DFT results

Task: estimate the r2SCAN+rVV10 with HSE06 band edges result for interstitial Si in GaAlSb2 in P-4m2 (an ordered alloy, in the growth that favours it most, with chemical potentials relative to the elements of 0 eV for Si) (remark: a lower state may be missing; the defect may not keep this charge in a larger cell; not checked against measurements).
Answer: E_form at the VBM (q = +3) 2.98 eV

Q: What does r2SCAN with HSE06 band edges give for H replacing Se in ordered Mg0.125Zn0.875Se in F-43m (an ordered alloy, on the 16e site with 3 Zn + 1 Mg neighbours at a mean 2.47 Å, in the growth that favours it most, with chemical potentials relative to the elements of -0.71 eV for H and -1.7 eV for Se) (remark: not checked against measurements)?
A: The E_form at the VBM (q = +1) is 0.59 eV, the E_form at the VBM (q = 0) is 3.01 eV, the E_form at the VBM (q = -1) is 4.63 eV and the E_form (E_F at midgap) is 1.84 eV.

Q: What does HSE06 hybrid DFT give for Sb replacing Se in ordered Mg0.5Zn0.5Se in P-4m2 (an ordered alloy, with the pure elements as reservoirs) (remark: not checked against measurements)?
A: The E_form at the VBM (q = -1) is 4.83 eV.

Task: estimate the HSE06 hybrid DFT result for Ag on C's site in Si2CN4 in Aea2 (with the pure elements as reservoirs) (remark: not checked against measurements).
Answer: E_form at the VBM (q = -3) 15.92 eV

Task: estimate the r2SCAN with HSE06 band edges + a polaron self-interaction correction result for Sc on Zr's site in HfZrO4 in Cmmm (in the growth that favours it most, with chemical potentials relative to the elements of -8.01 eV for Sc and -9.04 eV for Zr) (remark: the host itself is unstable; the chemical potentials are unsure; not checked against measurements).
Answer: E_form at the VBM (q = 0) 1.67 eV

Q: What does r2SCAN with HSE06 band edges give for Re replacing Nb in ferroelectric LiNbO3 in R3c (in the growth that favours it most, with chemical potentials relative to the elements of -0.34 eV for Re and -4.68 eV for Nb) (remark: not checked against measurements)?
A: The E_form at the VBM (q = +2) is -5.78 eV, the E_form at the VBM (q = +1) is -2.75 eV, the E_form at the VBM (q = 0) is 0.52 eV, the E_form at the VBM (q = -1) is 3.98 eV and the E_form (E_F at midgap) is -0.75 eV.

Q: What does r2SCAN with HSE06 band edges give for Sn replacing In in ordered In0.25Al0.75P in P-43m (an ordered alloy, in the growth that favours it most, with chemical potentials relative to the elements of 0 eV for Sn and -0.65 eV for In) (remark: not checked against measurements)?
A: The E_form at the VBM (q = +1) is -1.24 eV, the E_form at the VBM (q = -1) is 3.76 eV and the E_form (E_F at midgap) is -0.04 eV.

Task: estimate the r2SCAN with HSE06 band edges result for Co at an interstitial site in bixbyite Sc2O3 (in the growth that favours it most, with chemical potentials relative to the elements of 0 eV for Co) (remark: a lower state may be missing; the defect may not keep this charge in a larger cell; an unsure finite-size correction; not checked against measurements).
Answer: E_form at the VBM (q = +5) -3.77 eV

Q: What does r2SCAN+rVV10 with HSE06 band edges give for Au at an interstitial site in alpha-As2Te3 in C2/m (with chemical potentials relative to the elements of 0 eV for Au) (remark: a lower state may be missing; not checked against measurements)?
A: The E_form at the VBM (q = +3) is 0.55 eV, the E_form at the VBM (q = +1) is 0.42 eV and the E_form at the VBM (q = 0) is 1.18 eV.

Q: What does r2SCAN with HSE06 band edges give for Cr on Zn's site in MgZn3Se4 in P-43m (an ordered alloy, in the growth that favours it most, with chemical potentials relative to the elements of 0 eV for Cr and -0.23 eV for Zn) (remark: not checked against measurements)?
A: The E_form at the VBM (q = +2) is -0.20 eV, the E_form at the VBM (q = +1) is -0.09 eV, the E_form at the VBM (q = 0) is 0.82 eV, the E_form at the VBM (q = -1) is 3.03 eV and the E_form (E_F at midgap) is 0.82 eV.

Q: What does r2SCAN+rVV10 with HSE06 band edges give for Pb replacing Bi in rhombohedral Bi2Te3 in R-3m (in the growth that favours it most, with chemical potentials relative to the elements of -0.97 eV for Pb and -0.67 eV for Bi) (remark: not checked against measurements)?
A: The E_form at the VBM (q = -1) is 0.53 eV and the E_form (E_F at midgap) is 0.11 eV.

Task: estimate the r2SCAN with HSE06 band edges result for Pd replacing Ga in ordered Ga0.25Al0.75P in P-43m (an ordered alloy, in the growth that favours it most, with chemical potentials relative to the elements of -0.74 eV for Pd and -0.68 eV for Ga) (remark: not checked against measurements).
Answer: E_form at the VBM (q = +2) 1.89 eV, E_form at the VBM (q = +1) 1.97 eV, E_form at the VBM (q = 0) 2.47 eV, E_form at the VBM (q = -1) 3.62 eV, E_form at the VBM (q = -2) 5.54 eV and E_form (E_F at midgap) 2.46 eV

Q: What does r2SCAN with HSE06 band edges give for Er replacing Al in ordered Ga0.75Al0.25P in P-43m (an ordered alloy, in the growth that favours it most, with chemical potentials relative to the elements of -2.61 eV for Er and -0.44 eV for Al) (remark: the defect may not keep this charge in a larger cell; the guest's 4f shell is frozen; not checked against measurements)?
A: The E_form at the VBM (q = +1) is 2.94 eV, the E_form at the VBM (q = -1) is 4.99 eV and the E_form at the VBM (q = -2) is 7.74 eV.

Q: What does r2SCAN with HSE06 band edges give for Au replacing B in zinc-blende BP in F-43m (in the growth that favours it most, with chemical potentials relative to the elements of 0 eV for Au and -0.65 eV for B) (remark: not converged with the cell's size; not checked against measurements)?
A: The E_form at the VBM (q = +2) is 3.62 eV, the E_form at the VBM (q = +1) is 3.74 eV, the E_form at the VBM (q = 0) is 4.44 eV, the E_form at the VBM (q = -1) is 5.73 eV, the E_form at the VBM (q = -2) is 8.18 eV and the E_form (E_F at midgap) is 4.44 eV.

Q: What does r2SCAN+rVV10 with HSE06 band edges give for I on Sb's site in zinc-blende GaSb in F-43m (in the growth that favours it most, with chemical potentials relative to the elements of -1.06 eV for I and -0.42 eV for Sb) (remark: an unsure finite-size correction; not converged with the cell's size; not checked against measurements)?
A: The E_form at the VBM (q = +1) is 1.89 eV.

Task: estimate the HSE06 hybrid DFT result for Bi replacing S in stibnite Sb2S3 (on the 4c site with 3 Sb neighbours at a mean 2.75 Å, with the pure elements as reservoirs) (remark: an unsure finite-size correction; not checked against measurements).
Answer: E_form at the VBM (q = +7) -1.87 eV